Simulation summary

[DD-r²SCANH] Li2TiCl6 [P-31m]: excess of the smallest direct bandgap over the fundamental bandgap at the DD-r2SCANH level = 0.10 eV
[r2SCAN] NOSc2 [#141]: D_calc = 4.46 g/cm³, energy above the convex hull of competing phases = -3 meV/atom, cohesive energy = 6.68 eV per atom, N(EF) = 0.26 per eV per atom
[r2SCAN] ilmenite-type zinc metatitanate [#148]: net magnetization = 0.00 μ_B/atom
[r2SCAN] RbPbF3 (rubidium lead fluoride) [#161]: hydrostatic charge constant (dh) = 6.3 pC/N, minimum principal piezoelectric strain coefficient for a field along the polar axis = -8.9 pC/N, maximum shear piezoelectric coefficient = 122.7 pC/N, highest piezoelectric coupling k² for thickness-shear vibration = 40.0 %
[DD-r²SCANH with spin-orbit coupling] Ni2S3Tl [#166]: excess of the smallest direct bandgap over the fundamental bandgap at the DD-r2SCANH level = 0.13 eV
[Boltzmann equation in r²SCAN] BeBrCl3Li2 [#148], temperature: 300: r2SCAN Boltzmann-equation mean phonon linewidth relative to frequency at 300 K = 9.4 %
[r2SCAN] KScTe4Zn2 [#12]: formation energy = -0.98 eV per atom
[r²SCAN+rVV10] ThSe2 (thorium diselenide) [#62]: net magnetization = 0.00 μ_B/atom
[PBEsol] AlCaPdSi [#63]: Allen–Dynes logarithmic average frequency = 14.5 meV, London magnetic penetration depth of the defect-free crystal = 46 nm, ξ0 (clean limit) = 837 nm, electron–phonon coupling constant times mean square phonon energy = 210 meV²
[r2SCAN] BiCaTl [#216]: atomic volume = 34.6 Å³/atom
[PBEsol] BeFHO [#9]: D_calc = 2.15 g/cm³
[r2SCAN] Hg2INaO2 [#180]: relative coherence contribution to the lattice thermal conductivity at 300 K (r2SCAN) = 13 %, κph anisotropy ratio (max/min, 300 K, r2SCAN-BTE) = 2.44, lowest directional κL at 300 K (r2SCAN, phonon BTE) = 1.24 W m-1 K-1, mode-averaged phonon linewidth normalized by frequency at 300 K with the r2SCAN meta-GGA = 4.0 %, κL along the highest-κ direction at 300 K (r2SCAN, BTE) = 3.03 W m-1 K-1, phonon MFP at 50% of cumulative κL at 300 K from the Boltzmann transport equation with r2SCAN = 15.9 nm
[r²SCAN+rVV10] Fe3PdPt2 [#65]: formation energy = -0.27 eV per atom
[r²SCAN+rVV10] I3NaY [#188]: atomic volume = 35.9 Å³/atom
[phonons alone in r²SCAN, at 300 K] Li2PdSb [#216]: electronic mean free path ℓ at T = 300 K calculated with r²SCAN = 8.8 nm
[r2SCAN] CaLi2Si2 [#139]: D_calc = 1.87 g/cm³, energy above the convex hull of competing phases = 53 meV/atom, cohesive energy = 3.28 eV per atom, N(EF) = 0.23 per eV per atom
[r²SCAN+rVV10] CsHg2AsI2 [P-4m2]: electron density-of-states effective mass = 0.13 m₀, effective electron mass mn* in the direction of lowest mass = 0.11 m₀, electron effective mass in the heaviest direction = 0.20 m₀, energy separation to the next conduction band at the CBM = 1.75 eV, hole density-of-states effective mass = 2.77 m₀, minimum eigenvalue of the hole effective-mass tensor = 0.85 m₀
[PBEsol] CsRbS [#129]: atomic volume = 37.0 Å³/atom
[r²SCAN+rVV10] ordered Mg0.5Zn0.5Te [#122]: electron density-of-states effective mass = 0.16 m₀, effective electron mass mn* in the direction of lowest mass = 0.17 m₀, electron effective mass in the heaviest direction = 0.17 m₀, energy separation to the next conduction band at the CBM = 0.35 eV, hole density-of-states effective mass = 1.66 m₀, minimum eigenvalue of the hole effective-mass tensor = 0.68 m₀
[r2SCAN] LaAlSn2 [Cmcm]: net magnetization = 0.00 μ_B/atom
[r²SCAN+rVV10] AsCa3N [#62]: formation energy = -1.23 eV per atom
[HSE06] Cs2RbLuF6 [Fm-3m]: computed electronic band gap = 8.12 eV
[r2SCAN] GeNbTe [#71]: D_calc = 7.85 g/cm³, cohesive energy = 4.59 eV per atom, N(EF) = 0.16 per eV per atom
[r²SCAN+rVV10] As5Na2S9Tl [#1]: energy above the convex hull of competing phases = 29 meV/atom